Computed values

Task: estimate the PBEsol result for monoclinic Mg6S5Se (C2/m, monoclinic).
Answer: aggregate shear-wave velocity VS 4.207 km/s and elastic-constant Debye temperature TD 530.5 K

Task: estimate the r2SCAN result for NpOs2 (Fd-3m).
Answer: aggregate shear-wave velocity VS 1.621 km/s and elastic-constant Debye temperature TD 208.9 K